GdZn$_{2}$SiGe (space group #129) was studied in PBEsol, where its density of states within about 0.4 eV of the Fermi level equals 0.569 states/eV per atom, its spin polarisation near the Fermi level equals -42.04 %, its largest spin moment on one atom equals 6.741 μB and its energy relative to the P4/mmm order equals 5.633 meV/atom.